Ag2CuPS4 in I-4, tetragonal by r²SCAN -> mass density 4.568 g/cm^3, average distance from each atom to its closest neighbor 2.222 Å, a-axis lattice constant 5.645 Å, unit-cell parameter c 10.01 Å, average distance from the P site to its 4 nearest neighbors 2.072 Å
rhombohedral LaFeO3 in R-3c, rhombohedral, -1.2% biaxial strain in the (0001) plane by MACE-MPA-0 (machine-learned potential) -> strain energy per atom 3.982 meV atom⁻¹, direction-averaged in-plane stress σip (positive for tension) -4.259 GPa
CuHg2GaSe4 in I-4, tetragonal, +1.5% shear strain between [110] and [001] by GGA-PBEsol -> strain energy per atom 0.499 meV atom⁻¹, stress in shear 0.433 GPa
BaAgGe in P-6m2, hexagonal by r²SCAN (remark: doubtful: two programs disagree under PBEsol) -> basal-plane resistivity due to electron-phonon scattering at 300 K 38.86 μΩ·cm, phonon-limited resistivity along the c axis at 300 K 292.9 μΩ·cm, λe-ph 0.699